Calculated properties

PBEsol gives ZnCdIn4Se8 (space group C2) a unit cell dimension a of 8.163 Å, a b-axis length of 11.52 Å, a lattice parameter c of 8.146 Å, a ρ of 5.502 g cm⁻³, a mean nearest-neighbour distance of 2.546 Å and a conventional-cell β of 90.27 °.